Computed values

crystal  functional  remark  Eth (thermochemical, 0 K) [eV]
the gas-phase ion-pair formation e⁻ + AlH2(vinyl) → AlH(vinyl)⁺ + H⁻ + e⁻  B2GP-PLYP-D3(BJ)//ωB97X-D3(BJ)  not checked against measurements  9.63
gas-phase ion-pair formation e⁻ + WF5(OtBu) → WF4(OtBu)⁺ (as loosely held pieces) + F⁻ + e⁻  ωB97M-V//ωB97X-D3(BJ)  not checked against measurements  8.70
gas-phase ion-pair formation e⁻ + SrCp2 → SrCp⁺ + Cp⁻ + e⁻  ωB97M-V//ωB97X-D3(BJ)  not checked against measurements  6.90
the gas-phase dissociative ionization e⁻ + ZnCl(NSi2H6) → Zn(NSi2H6)⁺ + Cl + 2 e⁻  ωB97M-V//ωB97X-D3(BJ)  not checked against measurements  12.68
dissociative ionization of gaseous SO(OH) into S(OH) + O⁺ + 2 e⁻ by electron impact  r2SCAN-D4//ωB97X-D3(BJ)  not checked against measurements  18.84
Cl⁻ + MoFCl4⁺ ion-pair channel of gas-phase MoFCl5 under electron impact  r2SCAN-D4//ωB97X-D3(BJ)  not checked against measurements  7.18
gas-phase dissociative ionization e⁻ + SiHMe2Cl → SiHMeCl⁺ + CH3 + 2 e⁻  PBE0-D3(BJ)//ωB97X-D3(BJ)  not checked against measurements  11.09
Cl⁻ + YCl2(OH2)⁺ ion-pair channel of gas-phase YCl3(OH2) under electron impact  CCSD(T)//ωB97X-D3(BJ)  not checked against measurements  7.78